| Crystal | Space group | Functional | Remark | Result |
|---|---|---|---|---|
| BaMgAlGe₂ | I-4m2, No. 119 | DFT (r2SCAN) | - | free-carrier plasma energy without interband screening 3.74 eV; smallest principal Drude plasma energy ħω_p 2.97 eV; lowest-energy plasmon 12.29 eV; percentage of solar radiation absorbed by an opaque slab 52 %; luminous transmittance of a 10 nm thick film 23 %; hyperbolic spectral bandwidth Δ(ħω) 0.00 eV |
| CuAlSiSe4 | I-4 | hybrid DFT (HSE06) | - | calculated band gap 3.13 eV |
| Y₆ScSe₈ | Fm-3m, No. 225 | r²SCAN+rVV10 | - | volume 24.6 Å³ per atom |
| Na₃Zn₂PdO₆ | C2/m, No. 12 | DFT (r2SCAN) | - | per-atom electron population of the occupied Zn(3d) states 9.9; E_F-referenced center of mass of the occupied Zn 3d partial DOS -4.61 eV; per-atom electron population of the occupied Pd(4d) states 7.8; E_F-referenced center of mass of the occupied Pd 4d partial DOS -3.87 eV; per-atom electron population of the occupied O(2p) states 5.1; E_F-referenced center of mass of the occupied O 2p partial DOS -2.50 eV |
| Ti₂CN | P4/mmm, No. 123 | DFT (r2SCAN) | - | second-order elastic constant C11 559 GPa; second-order elastic constant C12 155 GPa; second-order elastic constant C13 132 GPa; second-order elastic constant C33 587 GPa; second-order elastic constant C44 210 GPa; second-order elastic constant C66 223 GPa |
| Mg3Pd2Zn7 | R-3m | DFT (r2SCAN) | - | optical dielectric constant (real part, 633 nm) -18; imaginary dielectric function ε_2(633 nm) 18 |
| Ca₃Mn₂V₃O₁₂ | Ia-3d, No. 230 | r²SCAN+U | - | magnitude of C_Q(Mn) 0.486 MHz; frequency of the uppermost Mn NQR line 0.146 MHz; V_zz(V) -1.13 ×10²¹ V/m²; asymmetry parameter of the electric field gradient at V 0.00; magnitude of C_Q(V) 1.42 MHz; frequency of the uppermost V NQR line 0.305 MHz |
| La9B3C6I5 | Pmmn | DFT (r2SCAN) | - | average Bader charge of La 1.55 e; average Bader charge of B 1.26 e; average Bader charge of C -2.30 e; average Bader charge of I -0.79 e |
| Ta₃Mo₂Fe | P4/mmm, No. 123 | DFT (r2SCAN) | - | volume-normalised absorption cross-section of a small spherical particle in water over 400–700 nm 12 μm²/μm³; volume-normalised absorption cross-section of a small spherical particle in water over 700–1350 nm 4.3 μm²/μm³ |
| Ca₂MnTiO₆ | I4/m, No. 87 | r²SCAN+U | - | energy separation to the next valence band of the same spin 0.00 eV |
| Fr₂KInCl₆ | Fm-3m, No. 225 | hybrid DFT (HSE06) | - | calculated band gap 5.13 eV |
| C13H14BrNO3S | P-1 | r²SCAN+rVV10 | - | effective mass of electrons 3.80 m_e |
| BaBe₂VF₈ | R-3, No. 148 | r²SCAN+U | - | net spin moment 0.25 μB/atom |
| CaMg₃Ni | Cmmm, No. 65 | DFT (r2SCAN) | - | optical dielectric constant (real part, 633 nm) -13; imaginary dielectric function ε_2(633 nm) 16 |
| IrPdZnIn | Pmmm, No. 47 | DFT (r2SCAN) | - | per-atom electron population of the occupied Ir(5d) states 8.4; E_F-referenced center of mass of the occupied Ir 5d partial DOS -2.49 eV; per-atom electron population of the occupied Pd(4d) states 9.4; E_F-referenced center of mass of the occupied Pd 4d partial DOS -3.44 eV; per-atom electron population of the occupied Zn(3d) states 10; E_F-referenced center of mass of the occupied Zn 3d partial DOS -7.43 eV |
| Ba₂ZnPN | P2₁/m, No. 11 | r²SCAN+rVV10 shifted to the HSE06 gap | - | principal refractive index at 589 nm (axis inclined 3° to c) 3.23; refractive index n for 589 nm light polarised nearly normal to the b–c plane 3.49; refractive index n_b at 589 nm 3.73 |
| Sr₂CuF₇ | C2/c, No. 15 | DFT (r2SCAN) | - | bulk elastic modulus 36 GPa |
| Ba₄Sr₃In | P4/mmm, No. 123 | DFT (r2SCAN) | - | formation energy -0.16 eV atom⁻¹ |
| Hf3Ni2Pt2As4 | Pm | DFT (r2SCAN) | - | formation energy -0.82 eV atom⁻¹ |
| K₂ErSbTe₄ | P2/m, No. 10 | hybrid DFT (HSE06) | 4f levels left out | calculated band gap 1.75 eV |
| hafnium monophosphide | R3m, No. 160 | DFT (r2SCAN) | - | optical dielectric constant (real part, 633 nm) 3.3; imaginary dielectric function ε_2(633 nm) 22 |
| Tm₂Re₃Si₅ | P4/mnc, No. 128 | DFT (r2SCAN) | - | volume 16.2 Å³ per atom |
| Pr₂SiO₄(CO₃) | P-1, No. 2 | DFT (r2SCAN) | - | formation energy -3.04 eV atom⁻¹ |
| Zr₄Rh₇Ga₆ | Im-3m, No. 229 | DFT (r2SCAN) | - | optical dielectric constant (real part, 633 nm) 11; imaginary dielectric function ε_2(633 nm) 25 |
| YbMn(PO4)2 | P-1 | r²SCAN+U | - | energy separation to the next valence band of the same spin 0.23 eV |
| Ca₂Au₅Ge₃ | Ibam, No. 72 | DFT (r2SCAN) | - | per-atom electron population of the occupied Au(5d) states 9.7; E_F-referenced center of mass of the occupied Au 5d partial DOS -4.99 eV; per-atom electron population of the occupied Ge(4s) states 1.7; E_F-referenced center of mass of the occupied Ge 4s partial DOS -8.83 eV; per-atom electron population of the occupied Ge(4p) states 3.3; E_F-referenced center of mass of the occupied Ge 4p partial DOS -3.53 eV |
| Ba₂Ru₂Si₂C | C2/m, No. 12 | DFT (r2SCAN) | - | average Bader charge of Ba 1.26 e; average Bader charge of Ru -0.67 e; average Bader charge of Si -0.14 e; average Bader charge of C -0.92 e |
| Y₃AgZn | Cmcm, No. 63 | DFT (r2SCAN) | - | ⟨V_Bader⟩(Y) 21.3 Å3; ⟨V_Bader⟩(Ag) 32.1 Å3; ⟨V_Bader⟩(Zn) 29.5 Å3 |
| K₂CuMnBr₆ | I4/m, No. 87 | r²SCAN+U+rVV10 | - | per-atom electron population of the occupied Br(4p) states 5.6; centre of gravity of the occupied Br 4p states with respect to the top of the valence band -2.36 eV |
| Ni₄Ir | I4/m, No. 87 | DFT (r2SCAN) | - | formation energy 0.01 eV atom⁻¹ |
| Pd₆Au₅Bi | Immm, No. 71 | DFT (r2SCAN) | - | elastic shear modulus 37.2 GPa; elastic modulus (E) 103 GPa; Poisson's ratio σ 0.39; crystal density 15.1 g/cm3; hydrostatic bulk modulus 154 GPa; A^U 2.0 |
| MgIr₃Al₂ | Cmmm, No. 65 | DFT (r2SCAN) | - | Fermi-level density of states g(E_F) in the presence of SOC 0.17 per eV per atom; E_coh (SOC) 5.54 eV atom⁻¹ |